Li6BaCa3P2N8 in P21/c, (11-1) surface by DFT-r2SCAN (remark: may be polar) => surface energy γ 0.98 J/m^2
Zr2WRe3(01-15) surface in R-3m, rhombohedral by DFT-r2SCAN => surface energy γ 3.00 J/m^2